Simulation summary

A two-dimensional crystal of Sn₃MgO₄ was studied in DFT (PBE) (remark: doubtful), where its CBM depth below vacuum equals 2.71 eV.